Computed values

r2SCAN gives the (110) surface of LiPt7 [Fm-3m] a surface energy of 1.9 J/m2.

r2SCAN predicts that the (101) Cu<sub>2</sub>TeS surface [P-4m2, No. 115] has a surface energy of 0.4 J/m2.

r2SCAN+U predicts that the (105) MgCu<sub>2</sub>O<sub>4</sub> surface [I4<sub>1</sub>/amd, No. 141] (remark: may be polar) has a surface energy of 1.0 J/m2.

r2SCAN predicts that the (118) Pt<sub>7</sub>ScCa<sub>2</sub>P<sub>3</sub> surface [I-4m2, No. 119] has a surface energy of 1.3 J/m2.

r2SCAN+rVV10 predicts that the (10-1) CaSbO<sub>2</sub>Cl surface [P2<sub>1</sub>/m, No. 11] has a surface energy of 0.4 J/m2.

r2SCAN+rVV10 gives the (001) AlI<sub>2</sub>Cl<sub>5</sub> surface [Pmn2<sub>1</sub>, No. 31] a surface energy of 0.1 J/m2.

r2SCAN gives the (010) RuTbCa<sub>2</sub>O<sub>6</sub> surface [P2<sub>1</sub>/c, No. 14] a surface energy of 1.3 J/m2.

r2SCAN predicts that the (110) Pt<sub>5</sub>Mn<sub>3</sub> surface [Cmmm, No. 65] has a surface energy of 2.1 J/m2.

r2SCAN+rVV10 gives the (010) surface of Sr4Pt [Cmce] a surface energy of 0.4 J/m2.

r2SCAN predicts that the (111) surface of CaV2O6 [C2/m] has a surface energy of 0.5 J/m2.

r2SCAN+rVV10 gives the (100) Sn<sub>2</sub>InPd surface [Cmce, No. 64] a surface energy of 0.8 J/m2.

r2SCAN predicts that the (20-1) α-TiO surface has a surface energy of 1.4 J/m2.

r2SCAN predicts that the (210) surface of CuAu-ordered Ga2AsP [P-4m2] has a surface energy of 1.0 J/m2.

r2SCAN gives the (131) GaSc<sub>2</sub>P surface [Cmcm, No. 63] a surface energy of 1.2 J/m2.

r2SCAN predicts that the (110) surface of La5Hg2 [C2/c] has a surface energy of 0.8 J/m2.

r2SCAN gives the (110) surface of Ag2HgSnTe2S2 [C2] (remark: perhaps lowered by a distortion) a surface energy of 0.2 J/m2.